Simulation summary

optPBE-vdW predicts that Cd2MnCl6 (space group P-31m) (remark: doubtful) has a m_h* (harmonic average over directions) of 2.011 mₑ.
SevenNet-0+D3(BJ) (machine-learned potential) predicts that rhombohedral ordered Mg0.2Cd0.4Zn0.4O (space group R3m) (+2% biaxial strain in the (10-10) plane, other dimensions held) (remark: without LO-TO splitting) has a highest Γ-point phonon frequency of 536 1/cm.